Calculated properties

With r2SCAN+rVV10, we obtain for the Ba-Mg-Ag-Bi compound Ba2MgAg3Bi4 [P-4m2, no. 115] a Re(ε) at 633 nm of 10 and an imaginary part of the dielectric function at 633 nm of 17.